Simulation summary

wolframite-type InTaO4, +4.5% shear strain between [100] and [010]
functional: PBEsol
strain energy Es: 5.461 meV atom⁻¹
shear stress component: 3.213 GPa